DFT results

With r²SCAN, we obtain for interstitial O at the Σ3 (112)[1-10] symmetric tilt grain boundary in rock-salt TiN (most stable interstitial site, solute coverage of 1 atom per 0.88 nm²) (remark: not checked against measurements) a ΔE_seg (bulk interstitial reference in TiN, negative = segregation favored) of -5.61 eV.